With PBEsol, we obtain for hexagonal Sr3PdSn3Bi2 intermetallic (P-62m, no. 189) (remark: without LO-TO splitting) a highest zone-center phonon frequency of 143 cm-1. With PET-MAD-S 1.6 (machine-learned potential), we obtain for tetragonal lanthanum zirconium silicide LaZrSi (P4/nmm, no. 129) (remark: without LO-TO splitting) a highest zone-center phonon frequency of 242 cm-1. With vdW-DF2, we obtain for ZrP2O6F2 (P-3m1) (remark: doubtful: it relaxed to a cell whose proportions differ from the given one's by over 8%; without LO-TO splitting) a highest zone-center phonon frequency of 1059 cm-1. Calculations on tetragonal Ba2Sc2Sb2P (I4/mmm, no. 139) with PBEsol (remark: without LO-TO splitting) yield a highest zone-center phonon frequency of 446 cm-1. Calculations on BaSrSeTe (R3m) with PET-OMAD-S (machine-learned potential) (remark: without LO-TO splitting) yield a highest zone-center phonon frequency of 141 cm-1. Calculations on tetragonal titanium indium carbide Ti4In2C (I41/amd, no. 141) with PBEsol (remark: without LO-TO splitting) yield a highest zone-center phonon frequency of 673 cm-1. With MEAM (force field), we obtain for tetragonal PtNi8 intermetallic (I4/mmm, no. 139) (remark: without LO-TO splitting) a highest zone-center phonon frequency of 274 cm-1. With PBEsol, we obtain for orthorhombic TiNbMoCo intermetallic (Imm2, no. 44) (remark: without LO-TO splitting) a highest zone-center phonon frequency of 284 cm-1. Calculations on Ga3Al2As2Sb3 (I-4m2) with MACE-MPA-0 (machine-learned potential) (remark: without LO-TO splitting) yield a highest zone-center phonon frequency of 308 cm-1. Calculations on tetragonal WPtNi2 intermetallic (I-4m2, no. 119) with PBEsol (remark: without LO-TO splitting) yield a highest zone-center phonon frequency of 255 cm-1. Calculations on orthorhombic Cu2HgSiS2Se2 (Fmm2, no. 42) with PBEsol (remark: without LO-TO splitting) yield a highest zone-center phonon frequency of 457 cm-1. With PET-MAD-S 1.6 (machine-learned potential), we obtain for tetragonal HfPt8 intermetallic (I4/mmm, no. 139) (remark: without LO-TO splitting) a highest zone-center phonon frequency of 168 cm-1.